formula; functional; remark; result
single Fe atom on suspended single-layer 1T-HfSe2 with one V_Se in the top face; RPBE on r2SCAN+rVV10 geometries; "not checked against measurements; assumes that the spin changes freely"; "top-to-bottom penetration barrier (Eb) from the as-landed adsorbed state 0.83 eV; out-of-plane diffusion barrier across the sheet from the bottom side, from the landing site 1.31 eV"
Nb adatom on a free-standing 1H-MoS2 monolayer with a V_S2 column vacancy (top and bottom S of the same column missing); RPBE on r2SCAN+rVV10 geometries; not checked against measurements; through-sheet diffusion barrier from where the atom lands 3.68 eV
one Nb atom on free-standing graphene with a four-atom hole (one C and its three neighbours) whose 6 rim atoms each carry one H; RPBE on r2SCAN+rVV10 geometries; "not checked against measurements; leaving the opening costs more"; through-sheet diffusion barrier from where the atom lands 0.44 eV
single Hf adatom on a defect-free, free-standing h-BN monolayer; RPBE on r2SCAN+rVV10 geometries; not checked against measurements; through-sheet diffusion barrier from where the atom lands 3.30 eV
one niobium atom on an unsupported, defect-free monolayer of 1H-WSe2; RPBE on r2SCAN+rVV10 geometries; "not checked against measurements; a trap on the path costs more to leave; assumes that the spin changes freely"; through-sheet diffusion barrier from where the atom lands 0.75 eV
Ru adatom on a free-standing 1H-NbS2 monolayer with a V_S2 column vacancy (top and bottom S of the same column missing); rev-vdW-DF2; "not checked against measurements; assumes that the spin changes freely"; through-sheet diffusion barrier from where the atom lands 1.94 eV
one W adatom on free-standing graphene with an alternating N,O rim-substituted divacancy (4 substituted sites); rev-vdW-DF2 on r2SCAN+rVV10 geometries; "not checked against measurements; a trap on the path costs more to leave; assumes that the spin changes freely; leaving the opening costs more"; through-sheet diffusion barrier from where the atom lands 2.17 eV
In adatom on a free-standing 1H-TaS2 monolayer with a V_S2 column vacancy (top and bottom S of the same column missing); rev-vdW-DF2; "not checked against measurements; assumes that the spin changes freely"; through-sheet diffusion barrier from where the atom lands 2.37 eV
one S atom on free-standing graphene with a divacancy; r2SCAN+rVV10; "r2SCAN+rVV10 missed the one such barrier measured; the atom falls into the opening, which then holds it; a hop in from further out wasn't calculated"; permeation barrier across the sheet relative to the landing site 0.00 eV
one Li atom on free-standing monolayer 1H-WS2 with one S vacancy in the upper face; RPBE on r2SCAN+rVV10 geometries; "not checked against measurements; the path crosses beside the opening"; "top-to-bottom penetration barrier (Eb) from the as-landed adsorbed state 5.42 eV; out-of-plane diffusion barrier across the sheet from the bottom side, from the landing site 5.18 eV"
individual Ti atom on a free-standing 1H-WS2 monolayer in which O occupies one S site of the upper S plane; RPBE on r2SCAN+rVV10 geometries; "not checked against measurements; assumes that the spin changes freely"; "top-to-bottom penetration barrier (Eb) from the as-landed adsorbed state 3.55 eV; out-of-plane diffusion barrier across the sheet from the bottom side, from the landing site 2.79 eV"
single Zn atom on freestanding 1T-PtSe2 monolayer with two Se vacancies at nearest sites on opposite faces; RPBE on r2SCAN+rVV10 geometries; "not checked against measurements; leaving the opening costs more"; through-sheet diffusion barrier from where the atom lands 0.66 eV